{"compound": "hexagonal CuGdO2", "space_group": "P6_3/mmc", "system": "Eu at the Gd position, sublattice concentration 1/8", "method": "PBEsol", "lattice constant a [Å]": 3.597, "lattice constant c [Å]": 11.24, "mean distance from the doped site to its 6 nearest neighbours [Å]": 2.342, "change in volume per atom [%]": 0.328}
{"compound": "orthorhombic CuGa2PtSr", "space_group": "Cmme", "system": "Ge at the Ga position (5-fold site), sublattice concentration 1/12", "method": "BEEF-vdW", "remark": "doubtful: it includes the strain energy of another functional's geometry", "substitution energy [eV]": -0.1}
{"compound": "B2La3N4", "system": "(100) surface slab, approximately 7 Å thick, with Ce on the outermost La sites", "method": "PBEsol", "mean distance to the nearest neighbour [Å]": 1.779, "height between the outermost atoms [Å]": 5.329, "distance from a replaced site to the nearest atom of the rest of the film [Å]": 2.228}
{"compound": "Na2MnH6", "space_group": "Fm-3m", "method": "PBEsol", "bulk modulus [GPa]": 22}
{"compound": "tetragonal MgPd2Y3", "space_group": "P4/mmm", "method": "PBEsol", "bulk modulus [GPa]": 64}
{"compound": "tetragonal CdZr(1 0 0) slab", "space_group": "P4/nmm", "system": "film 9.2 angstroms in thickness", "method": "r2SCAN", "surface energy [J/m2]": 1.5}
{"compound": "tetragonal Ag2Cu", "space_group": "P4/mmm", "system": "neutral He interstitial defect, in the silver-rich limit, using a cell of 24 atoms", "method": "r2SCAN", "defect formation energy [eV]": 2.9}
{"compound": "tetragonal In3MgY4", "space_group": "I4/mmm", "method": "PBEsol", "density of states within about 0.2 eV of the Fermi level [states/eV per atom]": 0.662, "shear modulus (Hill average) [GPa]": 27.58, "Young's modulus (Hill average) [GPa]": 71.80, "elastic constant C11 [GPa]": 118.1, "elastic constant C12 [GPa]": 8.02, "elastic constant C13 [GPa]": 54.99}